zinc-blende MnN (#216), sulfur replacing nitrogen, 1 in 16 by PBEsol → average DOS within approximately ±0.4 eV of the Fermi level 0.963 states/eV per atom, spin polarization near E_F 2.29 %, total magnetization of the cell 2.94 μB, highest spin moment of any atom 1.272 μB
Mo3IrCuAl3 (P3m1), neutral Ir-on-Cu antisite, 32-atom cell by LDA → average DOS within approximately ±0.4 eV of the Fermi level 0.582 states/eV per atom
FeCo2Ni (#160) by revPBE → average DOS within approximately ±0.4 eV of the Fermi level 1.052 states/eV per atom, spin polarization near E_F -61.64 %, highest spin moment of any atom 2.543 μB
TiMo3CN3 (P3m1), P substituting for C, 1 in 4 by PBE → average DOS within approximately ±0.4 eV of the Fermi level 0.375 states/eV per atom